compound & case & method & remark & result & experiment \\
\hline
cubic rocksalt (B1) Al$_{0.83}$Sc$_{0.17}$N with 2.08% gadolinium substitution on the cation sublattice & fully relaxed, single Al$_{39}$Sc$_{8}$GdN$_{48}$ SQS & HSE06 on r2SCAN+rVV10 geometries & this method missed its lab check; 4f levels left out & theoretical VBM–CBM gap (counting any defect levels) 2.99 eV & - \\
O-deficient orthorhombic Pca2_1 Hf$_{0.25}$Zr$_{0.75}$O$_{2}$ with uncompensated vacancies on 4.69% of the O sites & fully relaxed, single Zr$_{24}$Hf$_{8}$O$_{61}$ SQS & HSE06 on r2SCAN+rVV10 geometries & not checked against measurements & theoretical VBM–CBM gap (counting any defect levels) 2.16 eV & - \\
monoclinic (P21/c) ZrO2 with Ca on 3.12% of the cation sites and compensating vacancies on 1.56% of the O sites & stress-free, one quasi-random Zr31CaO63 cell & HSE06 & not checked against measurements & theoretical VBM–CBM gap (counting any defect levels) 5.29 eV & - \\
(Al, Ge)-codoped ZrO$_{2}$ in the antipolar Pbca structure (6.25% and 3.12% cation substitution, respectively, with compensating vacancies at 1.56% of O sites) & fully relaxed, single Zr$_{29}$Al$_{2}$GeO$_{63}$ SQS & r2SCAN & not checked against measurements & theoretical VBM–CBM gap (counting any defect levels) 4.01 eV & - \\
tetragonal HfO$_{2}$ (P42/nmc) whose O sites are 3.12% vacant, uncompensated & in-plane lattice fixed to that of the (111)-oriented polar phase under -2% biaxial strain, own lowest-energy orientation, Hf$_{32}$O$_{62}$ supercell & LDA & not checked against measurements; the tetragonal cell is distorted, and is tetragonal only on average & theoretical VBM–CBM gap (counting any defect levels) 1.02 eV & - \\
(Ca, Si) co-doped layered hexagonal Al$_{0.67}$Sc$_{0.33}$N with 4.17% Ca and 4.17% Si on the cation sites, layers held flat & fully relaxed, single Al$_{28}$Sc$_{16}$Si$_{2}$Ca$_{2}$N$_{48}$ SQS & HSE06 on r2SCAN+rVV10 geometries & this method missed its lab check & theoretical VBM–CBM gap (counting any defect levels) 2.74 eV & - \\
(Zn, Nb) co-doped layered hexagonal GaN with 16.7% Zn and 8.33% Nb on the cation sites, layers held flat & fully relaxed, single Ga$_{36}$Zn$_{8}$Nb$_{4}$N$_{48}$ SQS & PBEsol & the same calculation in HSE06 missed its lab check & theoretical VBM–CBM gap (counting any defect levels) 0.98 eV & - \\
polar orthorhombic Hf$_{0.5}$Zr$_{0.5}$O$_{2}$ whose cation sites are 12.5% Al and 6.25% Ce, with 3.12% of the O sites vacant to compensate & fully relaxed, single Hf$_{13}$Zr$_{13}$Al$_{4}$Ce$_{2}$O$_{62}$ SQS & PBEsol & not checked against measurements & theoretical VBM–CBM gap (counting any defect levels) 1.67 eV & - \\
tetragonal (P42/nmc) HfO2 with Gd on 6.25% of the cation sites and compensating vacancies on 1.56% of the O sites & clamped to the polar phase's (001) plane at +3% biaxial strain, in its own lowest orientation, one quasi-random Hf30Gd2O63 cell & r2SCAN & not checked against measurements; the tetragonal cell is distorted, and is tetragonal only on average; 4f levels left out & theoretical VBM–CBM gap (counting any defect levels) 5.08 eV & - \\
wurtzite ZnO with Cd on 8.33% of the cation sites & stress-free, one quasi-random Zn44Cd4O48 cell & PBEsol & the same calculation in HSE06 missed its lab check & theoretical VBM–CBM gap (counting any defect levels) 0.56 eV & - \\
O-deficient, Sc-doped monoclinic Hf$_{0.5}$Zr$_{0.5}$O$_{2}$ (P21/c), 12.5% of cation sites holding Sc and 3.12% of O sites empty for charge neutrality & fully relaxed, single Hf$_{14}$Zr$_{14}$Sc$_{4}$O$_{62}$ SQS & HSE06 & not checked against measurements & theoretical VBM–CBM gap (counting any defect levels) 5.05 eV & - \\
wurtzite AlN with Ca on 8.33% of the cation sites and Si on 8.33% of the cation sites & (0001) film at -1% biaxial strain, one quasi-random Al40Ca4Si4N48 cell, uniform polarization reversal through the layered hexagonal structure & HSE06 on r2SCAN+rVV10 geometries & - & theoretical VBM–CBM gap (at the transition state) 4.27 eV & - \\
La,Ta-codoped polar orthorhombic HfO$_{2}$ (Pca2₁) with 12.5% La and 12.5% Ta on the cation sites & zero stress, single Hf$_{24}$La$_{4}$Ta$_{4}$O$_{64}$ SQS, lowest-energy unconstrained switching path found, 32 f.u. reversed & HSE06 on r2SCAN+rVV10 geometries & the polar phase is strongly distorted; the saddle is unconfirmed & theoretical VBM–CBM gap (at the transition state) 5.48 eV & - \\
Al-doped zinc-blende Ga$_{0.75}$Sc$_{0.25}$N (8.33% of cations replaced) & fully relaxed, single Ga$_{32}$Sc$_{12}$Al$_{4}$N$_{48}$ SQS & HSE06 on r2SCAN+rVV10 geometries & this method missed its lab check & theoretical VBM–CBM gap (counting any defect levels) 3.76 eV & - \\
cuprite (Cu$_{2}$O) & - & optB88-vdW//rev-vdW-DF2 & on a k-mesh that can miss the band edges & theoretical VBM–CBM gap 0.61 eV & band gap = 2.2 eV (cuprite) \\
polar orthorhombic (Pca21) ZrO$_{2}$ with Zn on 6.25% of the cation sites and compensating vacancies on 3.12% of the O sites & zero stress, single Zr$_{30}$Zn$_{2}$O$_{62}$ SQS, lowest-energy unconstrained switching path found, 32 f.u. reversed & HSE06 on r2SCAN+rVV10 geometries & - & theoretical VBM–CBM gap (at the transition state) 5.27 eV & - \\
Sr-doped, O-deficient tetragonal HfO$_{2}$ (P42/nmc) with Sr on 3.12% of cation sites and compensating vacancies on 1.56% of O sites & epitaxial constraint: polar phase (111), biaxial strain +2%, orientation of lowest energy for this phase, 1 SQS, Hf$_{31}$SrO$_{63}$ & HSE06 on r2SCAN+rVV10 geometries & not checked against measurements; the tetragonal cell is distorted, and is tetragonal only on average & theoretical VBM–CBM gap (counting any defect levels) 5.86 eV & - \\
antipolar orthorhombic Pbca HfO$_{2}$ with a cerium cation fraction of 6.25% & epitaxial constraint: polar phase (001), biaxial strain -3%, orientation of lowest energy for this phase, 1 SQS, Hf$_{30}$Ce$_{2}$O$_{64}$ & HSE06 on r2SCAN+rVV10 geometries & not checked against measurements & theoretical VBM–CBM gap (counting any defect levels) 4.25 eV & - \\
polar orthorhombic (Pca21) HfO2 with Y on 12.5% of the cation sites and F on 6.25% of the anion sites & stress-free, one quasi-random Hf28Y4O60F4 cell & PBEsol & not checked against measurements & theoretical VBM–CBM gap (counting any defect levels) 4.32 eV & - \\
bilayer of MoSSe (S-Mo-Se from the bottom) on MoSSe (Se-Mo-S from the bottom) in AbA CbC stacking & anion positions in capital letters, lowest atomic plane first & r2SCAN+rVV10 & not checked against measurements & theoretical VBM–CBM gap 1.06 eV & - \\
monoclinic ZrO$_{2}$, space group P21/c, with Y on 6.25% and Ta on 6.25% of cation sites & fully relaxed, single Zr$_{28}$Y$_{2}$Ta$_{2}$O$_{64}$ SQS & HSE06 on r2SCAN+rVV10 geometries & not checked against measurements & theoretical VBM–CBM gap (counting any defect levels) 5.11 eV & - \\
O-deficient, Mg-doped monoclinic HfO$_{2}$ (P21/c), 3.12% of cation sites holding Mg and 1.56% of O sites empty for charge neutrality & epitaxial constraint: polar phase (001), biaxial strain 0%, orientation of lowest energy for this phase, 1 SQS, Hf$_{31}$MgO$_{63}$ & LDA & not checked against measurements & theoretical VBM–CBM gap (counting any defect levels) 3.97 eV & - \\
Ga-doped, O-deficient tetragonal Hf$_{0.5}$Zr$_{0.5}$O$_{2}$ (P42/nmc) with Ga on 6.25% of cation sites and compensating vacancies on 1.56% of O sites & epitaxial constraint: polar phase (111), biaxial strain 0%, orientation of lowest energy for this phase, 1 SQS, Hf$_{15}$Zr$_{15}$Ga$_{2}$O$_{63}$ & HSE06 on r2SCAN+rVV10 geometries & not checked against measurements; the tetragonal cell is distorted, and is tetragonal only on average & theoretical VBM–CBM gap (counting any defect levels) 5.80 eV & - \\
wurtzite Al$_{0.67}$Sc$_{0.33}$N co-doped with Mg on 2.08% of cation sites and O on 2.08% of anion sites & fully relaxed, single Al$_{31}$Sc$_{16}$MgN$_{47}$O SQS & r2SCAN+rVV10 & the same calculation in HSE06 missed its lab check & theoretical VBM–CBM gap (counting any defect levels) 3.76 eV & - \\
Si-substituted Pca2₁ Hf$_{0.5}$Zr$_{0.5}$O$_{2}$, 6.25% of cation sites & (001) film, -2% biaxial strain, Hf$_{15}$Zr$_{15}$Si$_{2}$O$_{64}$ SQS cell, homogeneous polarization switching via the tetragonal phase & HSE06 on r2SCAN+rVV10 geometries & - & theoretical VBM–CBM gap (at the transition state) 5.92 eV & - \\
(La, Al)-codoped Hf$_{0.5}$Zr$_{0.5}$O$_{2}$ in the antipolar Pbca structure (3.12% and 3.12% cation substitution, respectively, with compensating vacancies at 1.56% of O sites) & fully relaxed, single Hf$_{15}$Zr$_{15}$LaAlO$_{63}$ SQS & r2SCAN & not checked against measurements & theoretical VBM–CBM gap (counting any defect levels) 4.25 eV & - \\
polar orthorhombic (Pca21) ZrO2 with Y on 6.25% of the cation sites and compensating vacancies on 1.56% of the O sites, with the dopants filling adjacent cation planes in turn, normal to the polar phase's b axis & stress-free, Zr30Y2O63 cell & HSE06 on r2SCAN+rVV10 geometries & not checked against measurements & theoretical VBM–CBM gap (counting any defect levels) 4.88 eV & - \\
O-deficient, Lu-doped monoclinic Hf$_{0.5}$Zr$_{0.5}$O$_{2}$ (P21/c), 6.25% of cation sites holding Lu and 1.56% of O sites empty for charge neutrality & epitaxial constraint: polar phase (001), biaxial strain -2%, orientation of lowest energy for this phase, 1 SQS, Hf$_{15}$Zr$_{15}$Lu$_{2}$O$_{63}$ & r2SCAN & not checked against measurements & theoretical VBM–CBM gap (counting any defect levels) 3.98 eV & - \\
wurtzite AlN doped with 25% B on the cation sites, with the dopants aligned in continuous columns along the c axis & fully relaxed Al$_{36}$B$_{12}$N$_{48}$ supercell & LDA & the same calculation in HSE06 missed its lab check & theoretical VBM–CBM gap (counting any defect levels) 4.56 eV & - \\
Mg-doped, O-deficient tetragonal Hf$_{0.5}$Zr$_{0.5}$O$_{2}$ (P42/nmc) with Mg on 3.12% of cation sites and compensating vacancies on 1.56% of O sites & epitaxial constraint: polar phase (111), biaxial strain +2%, orientation of lowest energy for this phase, 1 SQS, Zr$_{16}$Hf$_{15}$MgO$_{63}$ & HSE06 on r2SCAN+rVV10 geometries & not checked against measurements; the tetragonal cell is distorted, and is tetragonal only on average & theoretical VBM–CBM gap (counting any defect levels) 5.68 eV & - \\
Ca-doped, O-deficient tetragonal HfO$_{2}$ (P42/nmc) with Ca on 6.25% of cation sites and compensating vacancies on 3.12% of O sites & epitaxial constraint: polar phase (111), biaxial strain -2%, orientation of lowest energy for this phase, 1 SQS, Hf$_{30}$Ca$_{2}$O$_{62}$ & PBEsol & not checked against measurements; the tetragonal cell is distorted, and is tetragonal only on average & theoretical VBM–CBM gap (counting any defect levels) 4.04 eV & - \\
polar orthorhombic HfO$_{2}$ whose cation sites are 3.12% Y and 3.12% Gd, with 1.56% of the O sites vacant to compensate & fully relaxed, single Hf$_{30}$YGdO$_{63}$ SQS & LDA & not checked against measurements; 4f levels left out & theoretical VBM–CBM gap (counting any defect levels) 3.35 eV & - \\